DFT results

* pseudomorphic Co on Os(0001): RPBE (remark: the same calculation in r2SCAN+rVV10 missed its lab check on wetting) differential formation energy per atom of monolayer 1, unstrained bulk metal reference (wetting if negative) -0.05 eV, formation energy per atom of monolayer 2 relative to the unstrained bulk metal 0.12 eV, formation energy per atom of monolayer 3 relative to the unstrained bulk metal 0.21 eV, Δγ = (EML/sub − E_sub − N E_bulk)/A -0.11 J/m², −E_ads per atom for the first monolayer, relative to free atoms (positive = bound) 4.40 eV, first-monolayer subsurface energy relative to the surface overlayer, per atom (negative if burial is favoured) 0.45 eV
* Ag on Sn's site in free-standing monolayer 1T-SnS2: hybrid DFT (HSE06) (remark: not checked against measurements) formation energy when neutral (from fcc Ag and α-Sn) 3.30 eV
* ditantalum nitride (No. 162), vacancy-mediated migration of Ti, substituting for Ta, as a complex with a vacant Ta site: RPBE on r2SCAN geometries (remark: the same calculation in r2SCAN missed its lab check) Ea for diffusion at constant cv 3.38 eV
* bare W(110), reaction [C5H7O2]* + Mo(NMe2)4 → NMe2* + [C5H7O2]Mo(NMe2)3* (Mo(NMe2)4 = tetrakis(dimethylamido)molybdenum) at a full inhibitor layer of acetylacetone (enol) (bound by Hacac → C5H7O2* + ½ H2; 2.7 per nm²), less one molecule per cell,, 1.48 nm² cell, gas at 10 Pa: transition-state theory on rev-vdW-DF2//r2SCAN+rVV10 (remark: not checked against measurements; from a constrained structure, not a true saddle; its electronic state is in doubt; with estimated vibrations) base-10 logarithm of the per-site net rate in s⁻¹ at 150 °C, assuming no competing reactions -25.7, base-10 logarithm of the per-site net rate in s⁻¹ at 250 °C, assuming no competing reactions -22.0, base-10 logarithm of the per-site net rate in s⁻¹ at 350 °C, assuming no competing reactions -19.4
* baddeleyite (zirconia), Fe dopant on a Zr site: hybrid DFT (HSE06) (remark: less sure for a partly filled d or f shell; the host's gap may be too narrow; this method missed its lab check) (+2/0) thermodynamic transition level above the valence band edge 0.63 eV, (+2/0) thermodynamic transition level below the conduction band edge 4.64 eV, (0/-1) thermodynamic transition level above the valence band edge 0.76 eV, (0/-1) thermodynamic transition level below the conduction band edge 4.51 eV, (-1/-2) thermodynamic transition level above the valence band edge 3.46 eV, (-1/-2) thermodynamic transition level below the conduction band edge 1.81 eV
* α-cristobalite SiO2(101) slab with 4.9 Si-H terminations per nm² of surface, reaction Si-H* + MoCl5 → Si-Cl* + MoHCl4, in-plane cell area 1.63 nm²: r2SCAN+rVV10 (remark: not checked against measurements) energy of the adsorbed products relative to the separated reactants -0.69 eV, reaction energy between isolated reactants and isolated products -0.30 eV, product desorption energy 0.39 eV
* the reaction CH3CH* → CH3* + CH* on Mo(110): rev-vdW-DF2 (remark: this method missed its lab check) ETS − EIS, with the adsorbed reactant as initial state 0.98 eV
* tricarbonyl(2,3-dimethylbutadiene)ruthenium adsorbed on Si(100)-(2×1), with one Cl on each dimer atom, molecular adsorption, coverage 0.85 nm⁻²: rev-vdW-DF2//r2SCAN+rVV10 (remark: not checked against measurements) Ead (negative values indicate attraction to the surface) -0.47 eV
* gas-phase dissociation Ir(acac)(C4H6) → Ir(C4H6) + acac, acac: acetylacetonato, ligand: butadiene: B2GP-PLYP-D3(BJ)//ωB97X-D3(BJ) (remark: not checked against measurements) bond cleavage energy at 0 K 5.42 eV
* the aqueous cleavage of the Si-N bond of Si(NH2)2-NH in the ring Si(NH2)2NH(SiH2NH)2 (a cluster model of silicon nitride) by water, 3 further explicit waters, in pure water, associative path: ωB97M-V/SMD//B3LYP-D4 (remark: this method missed its lab check; ωB97M-V's Si-N barriers are far below those from measured etch rates) ΔG‡ at 25 °C (maximum rise in G from the reactants or any prior minimum) 78.9 kJ/mol, log10 k (Eyring, per bond, k in s⁻¹, 25 °C, pure water) -1.0
* the reaction Zr(CH3NCH2)* → Zr* + CH3NCH2* on Si-terminated ZrSi2(021) (axes c < a < b): optB88-vdW//rev-vdW-DF2 (remark: this method puts whole depositions too far uphill) ΔE_rxn (species adsorbed separately) 0.17 eV
* O vacancy in amorphous In–Ga–Zn–O with a cation ratio In:Ga:Zn of 1:3:6, sample average: DFT (r2SCAN) (remark: a learned potential made the glass; not checked against measurements) long-range diffusion barrier relative to the most stable site, q = +2 1.48 eV
* the reaction cyclo[C(CH2CH3)(O)CHCHCHCHCH]* + O* → cyclo[C(CH2CH3)(O)CHCCHCHCH]* + OH* on Ru(0001): RPBE//rev-vdW-DF2 (remark: not checked against measurements) ΔE_rxn (species adsorbed separately) 1.03 eV
* an O vacancy in amorphous InGaZnO4, 168-atom sample no. 4, Fermi level at the conduction band minimum, against ½O2: HISS (remark: a learned potential made the glass; not checked against measurements) formation energy of the most favorable site in the +2 charge state 3.10 eV, formation energy of the most favorable site in the 0 charge state 3.11 eV
* bare Cu(100) versus amorphous SiO2 with 4.1 OH per nm², initial uptake of HfCl4 after the inhibitor (dimethylamino)trimethylsilane (100 Pa; a layer with a one-molecule gap in each cell wherever it stays), precursor at 10 Pa: transition-state theory on optB88-vdW//r2SCAN+rVV10 (no better than guessing on published processes) (remark: r2SCAN+rVV10 missed its lab check on sticking probabilities; first steps on ideal surfaces, not a film's selectivity; one patch of a glass that a learned potential made; the limits are for a further step that takes 1 s or no time; the slab has a lower form; this approach missed its lab check on selectivity; uptake on Cu(100) is rough; uptake on SiO2 may be too high) minimum log10 ratio of the uptake rate on Cu(100) to that on SiO2 at 150 °C -5.5, minimum log10 ratio of the uptake rate on Cu(100) to that on SiO2 at 250 °C -6.8, upper limit of log10 of the uptake rate on Cu(100) over that on SiO2 at 150 °C 0.4, upper limit of log10 of the uptake rate on Cu(100) over that on SiO2 at 250 °C 1.0
* gas-phase dissociative ionization e⁻ + GeH3(SMe) → GeH2(SMe) + H⁺ + 2 e⁻: r2SCAN-D4//ωB97X-D3(BJ) (remark: not checked against measurements) 0 K thermochemical threshold energy 16.87 eV